Simulation summary

| compound | space group | case | theory | remark | result |
|---|---|---|---|---|---|
| GaN | - | point defect Tiᵢ, charge +1, spin 3/2, about C3v symmetry, nucleus: Ga with 4 N at 1.84 to 2.05 Å and 1 Ti at 2.34 Å, 2.34 Å from the atom with the most spin, mean of 3 alike | DD-PBE0 on HSE06 geometries | the ground state is unsure | ⁶⁹Ga quadrupolar coupling constant CQ -57.0 MHz; site spin magnetisation (Voronoi-cell integration) 0.060 electrons |
| monoclinic Ga₂O₃ | - | point defect Mg(Ga), charge +1, spin 1, on the Ga site with 6 O at a mean 2.00 Å, about C1 symmetry, nucleus: Ga with 4 O at 1.82 to 1.90 Å, 4.3 Å from the atom with the most spin, mean of 2 alike | r2SCAN on HSE06 geometries | the sign means little, as η is near 1 | ⁶⁹Ga quadrupolar coupling constant CQ 24.8 MHz |
| InGaZnO4 | P2/m | N on O's site next to Zn on Ga's site, Ga and Zn ordered in rows, charge +3, spin 1/2, on the O site with 1 Ga and 3 In at a mean 2.15 Å, about C1 symmetry, nucleus: Ga with 5 O at 1.85 to 2.23 Å, 3.52 Å from the atom with the most spin | HSE06 hybrid DFT | - | ⁶⁹Ga quadrupolar coupling constant CQ 20.7 MHz; quadrupole asymmetry parameter 0.68; site spin magnetisation (Voronoi-cell integration) 0.000 electrons |